a-InGaZnO4 at a low density of 5.24 g/cm³, O atom (neighbours Ga at 1.89 Å (which has 4 O), Zn at 1.94 Å (4 O), In at 2.17 Å (5 O), Zn at 2.21 Å (4 O)), defect-free, quenched sample 1, 1 eV broadening, energy scale calibrated to ZnO's measured peak; r2SCAN with half a core hole (remark: such values missed their lab check; a learned potential made the glass); onset of the O K-edge absorption (where the cross-section reaches 0.25 Mb) 532.47 eV; centroid of the O K-edge absorption (over 528 to 548 eV) 538.48 eV; peak energy of the O K-edge absorption (the only peak) 536.8 eV